Simulation summary

LAK with a full core hole on r2SCAN geometries gives an O atom (of a hydroxyl; neighbours Ga at 1.92 Å (which has 4 O), In at 2.15 Å (5 O); H at 0.973 Å; 0.97 Å from the defect) at interstitial H (charge +1; as a hydroxyl; nearest metals Ga at 2.6 Å, In at 2.8 Å, Ga at 2.9 Å, Zn at 3.0 Å and Zn at 3.4 Å) in low-density a-InGaZnO4 model with ρ = 4.75 g·cm⁻³ (spectral broadening 1 eV, measured ZnO peak used as the energy calibration standard) (remark: such values missed their lab check; a learned potential made the glass) an oxygen K-edge photoabsorption onset (defined by σ reaching 0.25 Mb) of 534.00 eV, a normalized first moment of the O K-edge XAS spectrum over 528–548 eV of 539.24 eV, an O K-edge XAS peak position (1st of 2 peaks) of 536.6 eV and an energy of the 2nd of 2 maxima in the oxygen K-edge X-ray absorption spectrum of 544.5 eV.